Computed values

Q: What does r2SCAN+rVV10 give for the reaction O-H* + (O)2ZrCl2* → (O)3ZrCl* + HCl (later ligand exchange; following O-H* + ZrCl4 → O-ZrCl3* + HCl and then O-H* + O-ZrCl3* → (O)2ZrCl2* + HCl; the grafted Zr is bonded to two O and one OH of the surface) on amorphous SiO2 with 4.1 OH per nm² (1.45 nm² cell) (remark: one patch of a glass that a learned potential made)?
A: The zero-point energy correction to the activation energy is -0.12 eV and the ZPE(separated products) − ZPE(initial state) is -0.15 eV.

Task: estimate the r2SCAN+rVV10 result for the reaction SiH4(g) + H* → SiH3* + H2(g) (exchange with a surface group; the molecule's Si atom gives one of its own H atoms to the leaving group, and takes the surface's) at a surface Si atom on H-covered Si(110) (1.25 nm² cell).
Answer: zero-point vibrational contribution to the activation energy out of the adsorbed precursor state -0.12 eV, ZPE(TS) − ZPE(separated reactants) -0.09 eV, zero-point vibrational energy (ZPVE) correction to the adsorption energy of the reactant before it reacts 0.03 eV and change in the reaction energy on including ZPE, for separated reactants going to separated products -0.10 eV